Simulation summary

At the PBEsol on rescaled r²SCAN geometries level, a F interstitial defect in molybdenum monocarbide (No. 187) (lowest-energy site, F referenced to gas-phase F$_{2}$) (remark: not checked against measurements) shows a solution energy without ZPE correction of 2.29 eV and a solution energy E$_{sol}$ with r²SCAN ZPE of 2.33 eV.